Calculated properties

aqueous [Ga(C2H6O2)(H2O)4]³⁺, octahedral, singlet, ligand bound by 2 alcohol OH, protonated at coordinated alcohol O ×2; ligand, in any protonation state: ethylene glycol
functional: ωB97M-V/SMD//B3LYP-D4 with no outer waters
HOMO level: -12.084 eV
energy of the lowest unoccupied molecular orbital (which may be diffuse): 0.098 eV
continuum-model energy of solvation: -1921.7 kJ/mol
dipole moment about the center of mass: 8.44 D

aqueous [Hg(NH3)(OH)(H2O)2]⁺, distorted seesaw, singlet
functional: ωB97M-V/SMD//B3LYP-D4 with no outer waters
HOMO level: -10.873 eV
energy of the lowest unoccupied molecular orbital (which may be diffuse): 0.260 eV
continuum-model energy of solvation: -362.9 kJ/mol
dipole moment about the center of mass: 13.77 D

aqueous [Y(C2H5O7P2)(OH)(H2O)6]⁻, dodecahedral, singlet, ligand bound by 1 phosphoryl O, protonated at alcohol O and phosphoryl O; ligand, in any protonation state: 1-hydroxyethane-1,1-diphosphonate
functional: ωB97M-V/SMD//B3LYP-D4 with no outer waters
HOMO level: -9.453 eV
energy of the lowest unoccupied molecular orbital (which may be diffuse): 0.573 eV
continuum-model energy of solvation: -549.0 kJ/mol
dipole moment about the center of mass: 31.01 D

aqueous [ReO2F2(OH)(H2O)], distorted octahedral, singlet
functional: ωB97M-V/SMD//B3LYP-D4 with no outer waters
HOMO level: -11.928 eV
energy of the lowest unoccupied molecular orbital (which may be diffuse): -1.350 eV
continuum-model energy of solvation: -78.5 kJ/mol
molecular dipole moment: 7.02 D

[Ru(C2H8N2)(OH)(H2O)3]2+ in water, octahedral, doublet, ligand bound by 2 amine N; ligand, in any protonation state: ethylenediamine
functional: ωB97M-V/SMD//B3LYP-D4 with no outer waters
HOMO level: -9.401 eV
energy of the lowest unoccupied molecular orbital (which may be diffuse): -0.537 eV
continuum-model energy of solvation: -890.5 kJ/mol
dipole moment about the center of mass: 6.98 D

Cu(C2H3N)(H2O)3⁺ (aq), distorted tetrahedral, singlet, ligand bound by 1 N; ligand, in any protonation state: acetonitrile
functional: ωB97M-V/SMD//B3LYP-D4 with no outer waters
HOMO level: -8.992 eV
energy of the lowest unoccupied molecular orbital (which may be diffuse): 0.503 eV
continuum-model energy of solvation: -232.9 kJ/mol
dipole moment about the center of mass: 2.52 D

[VOCl(OH)2(H2O)]⁻(aq), trigonal bipyramidal, doublet
functional: ωB97M-V/SMD//B3LYP-D4 with no outer waters
HOMO level: -9.163 eV
energy of the lowest unoccupied molecular orbital (which may be diffuse): 0.733 eV
continuum-model energy of solvation: -293.3 kJ/mol
dipole moment about the center of mass: 6.76 D

[Cu(NH3)2(H2O)4]2+ in water, octahedral, doublet
functional: ωB97M-V/SMD//B3LYP-D4 with no outer waters
HOMO level: -10.718 eV
energy of the lowest unoccupied molecular orbital (which may be diffuse): -0.695 eV
continuum-model energy of solvation: -882.1 kJ/mol
dipole moment about the center of mass: 5.89 D